DFT results

InGaZnO₄ (amorphous, quench rate = 3 K/ps), Ga atom (bonded to 4 O; 3.78 Å from the defect) at an O vacancy holding two H (charge 0; as two H on metals; the missing O was bonded to 2 In and 1 Ga; nearest metals Ga at 1.9 Å, In at 2.0 Å, In at 2.5 Å, Zn at 3.1 Å and Ga at 3.4 Å); HSE06 on r2SCAN geometries (remark: such values missed their lab check; a learned potential made the glass); quadrupole coupling C_Q of ⁷¹Ga: -13.2 MHz